Computed values

| crystal | symmetry | method | remark | ΔE_mix vs. I4/mmm Nb5O2 and I4/mmm Nb5Se2 [meV atom⁻¹] |
|---|---|---|---|---|
| Nb5SeO | Cmmm | r2SCAN+D3(BJ) | doubtful: the cell and its end members may not have kept one structure | 82.61 |